Computed values

At the PBEsol level, a C_W[0] center (site 2 of 2) in C2SiW (space group P3m1, no. 156) (32-atom cell) shows an electronic density of states near the Fermi level (within about 0.4 eV) of 0.300 states/eV per atom.